DFT results

HfNb$_3$O$_8$ in Pmm2 by DFT (PBE) => atomic volume 11 Å3/atom
HfNiGeSi in Pmn2$_1$ by SevenNet-0 (machine-learned potential) (remark: doubtful: it relaxed to a cell whose proportions differ from the given one's by over 8%) => atomic volume 16 Å3/atom
rhombohedral silver aluminum platinum oxide AgAlPt3O8 in #160, +2% equibiaxial strain in (0001) by MACE-MPA-0+D3(BJ) (machine-learned potential) => atomic volume 12 Å3/atom
TaOSe in Cmmm by r2SCAN meta-GGA => atomic volume 16 Å3/atom